Computed values

- Hf₂Te [C2/m]: DFT-r2SCAN volumetric mass density 10.10 g/cm3, decomposition energy (negative if stable) 26 meV per atom, atomisation energy per atom 5.55 eV atom⁻¹, electronic density of states at the Fermi level N(EF) 0.58 per eV per atom